| Formula | Symmetry | Theory | Remark | Calculated band gap [eV] |
|---|---|---|---|---|
| Pr17Dy6ScO36 | P1 | GW (G0W0 from r2SCAN) | 4f levels left out | 5.8 |
| Ga2Ge2O7 | #15 | HSE06 | - | 4.7 |